crystal & space group & case & theory & result \\
\hline
OsSb2 & Pnnm & -1% uniaxial strain along [100] & r2SCAN meta-GGA & distance from antimony to the furthest atom in its first coordination sphere 3.254 Å; ⟨ε$_⊥$⟩ 0.301 % \\
BaSrSb4O12 & P2/m & +2.25% uniaxial strain along [100] & DFT (PBEsol) & distance from antimony to the furthest atom in its first coordination sphere 2.036 Å; ⟨ε$_⊥$⟩ -0.800 % \\
In$_4$N$_2$PSb & #8 & +1% (001) biaxial strain & r2SCAN meta-GGA & distance from antimony to the furthest atom in its first coordination sphere 2.833 Å; perpendicular strain ε$_⊥$ along the (001) normal -1.223 % \\
KSbO$_3$ & #62 & +2.4% (100) biaxial strain & DFT (PBEsol) & distance from antimony to the furthest atom in its first coordination sphere 2.042 Å; perpendicular strain ε$_⊥$ along the (100) normal -1.199 % \\
Ge$_2$Sb$_2$Se$_2$Te$_3$ & #8 & +1.2% (001) biaxial strain & DFT (PBEsol) & distance from antimony to the furthest atom in its first coordination sphere 3.088 Å; perpendicular strain ε$_⊥$ along the (001) normal -0.590 % \\
InAlAsSb & Pmm2 & - & DFT (PBE) & distance from antimony to the furthest atom in its first coordination sphere 2.815 Å \\
Li$_2$AgSb & #63 & +1.6% (001) biaxial strain & DFT (PBE) & distance from antimony to the furthest atom in its first coordination sphere 3.129 Å; perpendicular strain ε$_⊥$ along the (001) normal -0.756 % \\
In$_3$AlN$_2$Sb$_2$ & #25 & uniaxial strain ∥ [010]: -0.8% & DFT (PBEsol) & distance from antimony to the furthest atom in its first coordination sphere 3.299 Å; ⟨ε$_⊥$⟩ 0.304 % \\